Within r²SCAN+rVV10, O adsorbed on clean GaAs(110), coverage 26.6 nm⁻² (lateral cell area of 1.35 nm²) (remark: a rebuilt layer, which a real surface needn't reach; from a provisional projection) is found to have a mean ICOHP of the intact Ga–As back bonds before modification, for surface Ga bonded to 1 O of the added atoms of -4.91 eV and an avg. ICOHP (Ga–As back bonds, intact), after modification, surface Ga bound to 1 added O of -4.87 eV.